Calculations on TaRuBi [#216] with r²SCAN+rVV10 yield a heat of formation of -0.06 eV per atom.